First-principles data

amorphous InGaZnO4 (cooled at 270 K/ps), Zn atom (bonded to 5 O; 3.55 Å from the defect) at interstitial H (charge +1; as a hydroxyl; nearest metals Ga at 2.3 Å, In at 2.5 Å, Ga at 2.5 Å, Zn at 2.6 Å and Ga at 2.7 Å) by HSE06 on r2SCAN geometries (remark: such values missed their lab check; a learned potential made the glass; the sign means little, as η is near 1) -> nuclear quadrupole coupling constant C_Q of ⁶⁷Zn -19.4 MHz